Simulation summary

crystal, system, method, heat of solution of Ti on Si's site [eV], heat of solution of Ti on Si's site at saturation [eV], change of volume by one atom of Ti on Si's site [Å³], binding energy of Ti on Si's site with a vacancy [eV]
B20 cobalt monosilicide, dilute limit of Ti doping, DFT-r2SCAN, -0.68, 1.10, 4.9, 0.23